| compound | space group | system | functional | remark | result | experiment |
|---|---|---|---|---|---|---|
| NpPd₂Si₂ | I4/mmm | - | HSE06 | not the ground state | D(E) averaged from about 0.2 eV below to about 0.2 eV above EF 0.454 states/eV per atom; spin polarisation of the electronic states near the Fermi level -8.25 %; maximum local spin moment 3.847 μ_B | - |
| Sr4Ni3P | Pmm2 | on the lattice of Sr4Pt3P | PBEsol | - | D(E) averaged from about 0.2 eV below to about 0.2 eV above EF 0.593 states/eV per atom; shear modulus (VRH average) 18.28 GPa; E_VRH 45.19 GPa; Poisson's ratio (Voigt–Reuss–Hill average) 0.236; aggregate compressional wave velocity VP 3.447 km s⁻¹; S-wave velocity of the polycrystalline material 2.027 km s⁻¹ | - |
| In₃GaP₂Bi₂ | Amm2 | lattice fixed to that of In₃GaP₂Sb₂ | PBEsol+D3(BJ) | - | D(E) averaged from about 0.2 eV below to about 0.2 eV above EF 0.068 states/eV per atom | - |
| V₂CO | P6₃/mmc | [0001]–[11̄00] shear strain: +1.2% | r2SCAN | - | D(E) averaged from about 0.2 eV below to about 0.2 eV above EF 0.550 states/eV per atom; ΔE vs. the undeformed cell 0.408 meV per atom; σ_shear 1.181 GPa | - |
| AuAgBr5 | C2/m | - | r2SCAN+D3(BJ) | - | D(E) averaged from about 0.2 eV below to about 0.2 eV above EF 0.301 states/eV per atom | - |
| Ni₂AuIn₄ | R3̄m | - | PBEsol | - | D(E) averaged from about 0.2 eV below to about 0.2 eV above EF 0.482 states/eV per atom; shear modulus (VRH average) 29.10 GPa; E_VRH 79.23 GPa; elastic constant C11 119.5 GPa; elastic constant C12 81.27 GPa; elastic constant C13 79.45 GPa | - |
| Pt₇Pd₂ | P6̄2m | - | r2SCAN | - | D(E) averaged from about 0.2 eV below to about 0.2 eV above EF 1.781 states/eV per atom; shear modulus (VRH average) 27.64 GPa; E_VRH 79.92 GPa; elastic constant C11 294.9 GPa; elastic constant C12 268.7 GPa; elastic constant C13 158.0 GPa | - |
| Ta₈Pb | I4/mmm | - | r2SCAN+rVV10 | - | D(E) averaged from about 0.2 eV below to about 0.2 eV above EF 0.939 states/eV per atom | - |
| TiSe₂ | R3̄m | - | r2SCAN+D3(BJ) | - | D(E) averaged from about 0.2 eV below to about 0.2 eV above EF 0.214 states/eV per atom; mean carrier speed at the Fermi energy 3.550 10⁵ m/s | - |
| Au₂AgSn₄ | R3̄m | P = 4.5 GPa | PBEsol | - | D(E) averaged from about 0.2 eV below to about 0.2 eV above EF 0.380 states/eV per atom | - |
| Fe3Co3Pt2 | Pmm2 | - | HSE06 | - | D(E) averaged from about 0.2 eV below to about 0.2 eV above EF 0.371 states/eV per atom; spin polarisation of the electronic states near the Fermi level -36.98 %; maximum local spin moment 3.348 μ_B | - |
| Zr4Te5S | C2/m | +3% biaxial strain in the (010) plane, other dimensions held | r2SCAN | doubtful | D(E) averaged from about 0.2 eV below to about 0.2 eV above EF 0.342 states/eV per atom | - |
| Cu3Au-type VPt₃ | - | P = 6 GPa | PBEsol | - | D(E) averaged from about 0.2 eV below to about 0.2 eV above EF 1.039 states/eV per atom; mean carrier speed at the Fermi energy 2.561 10⁵ m/s; spin polarisation of the electronic states near the Fermi level 73.40 %; maximum local spin moment 1.374 μ_B | VPt3 (phase not stated) at ambient pressure: ordered moment = 1 μB (for V, 1.7 K, atomically ordered) |
| Y3CuAg2Sn3 | P-62m | - | r2SCAN | - | D(E) averaged from about 0.2 eV below to about 0.2 eV above EF 0.572 states/eV per atom | - |
| HfNi₂Al₅ | I4/mmm | under biaxial strain of -4.5% in the (001) plane | AM05 | - | D(E) averaged from about 0.2 eV below to about 0.2 eV above EF 0.267 states/eV per atom; ΔE vs. the undeformed cell 51.08 meV per atom | - |
| Cu₃Ag | Pm3̄m | lattice fixed to that of Pt₃Ag | BLYP | - | D(E) averaged from about 0.2 eV below to about 0.2 eV above EF 0.363 states/eV per atom; mean carrier speed at the Fermi energy 9.315 10⁵ m/s | - |
| Ba₄NiAu | C2/m | - | r2SCAN | - | D(E) averaged from about 0.2 eV below to about 0.2 eV above EF 0.723 states/eV per atom; shear modulus (VRH average) 5.73 GPa; E_VRH 14.94 GPa; Poisson's ratio (Voigt–Reuss–Hill average) 0.303; aggregate compressional wave velocity VP 2.072 km s⁻¹; S-wave velocity of the polycrystalline material 1.102 km s⁻¹ | - |
| InAl₃N₃P | Cm | - | PBEsol | - | D(E) averaged from about 0.2 eV below to about 0.2 eV above EF 0.107 states/eV per atom; shear modulus (VRH average) 38.41 GPa; E_VRH 100.5 GPa; Poisson's ratio (Voigt–Reuss–Hill average) 0.307; aggregate compressional wave velocity VP 6.125 km s⁻¹; S-wave velocity of the polycrystalline material 3.229 km s⁻¹ | - |
| W2SeTe3 | Pm | - | r2SCAN+D3(BJ) | - | D(E) averaged from about 0.2 eV below to about 0.2 eV above EF 0.167 states/eV per atom | - |
| Hf3Ti5Zn2 | Amm2 | - | rMS-RPBEl | - | D(E) averaged from about 0.2 eV below to about 0.2 eV above EF 1.140 states/eV per atom | - |
| ordered Al₀.₅Ga₀.₅Br₃ | Fm3̄m | - | HSE06 | - | D(E) averaged from about 0.2 eV below to about 0.2 eV above EF 0.283 states/eV per atom | - |
| Nb₄Mo | I4/m | - | optB88-vdW | - | D(E) averaged from about 0.2 eV below to about 0.2 eV above EF 1.146 states/eV per atom | - |
| MgCuSb | P6₃/mmc | - | WC+SOC | - | D(E) averaged from about 0.2 eV below to about 0.2 eV above EF 0.162 states/eV per atom | - |
| In5Sn2 | C2/m | - | SG4 | doubtful | D(E) averaged from about 0.2 eV below to about 0.2 eV above EF 0.458 states/eV per atom | - |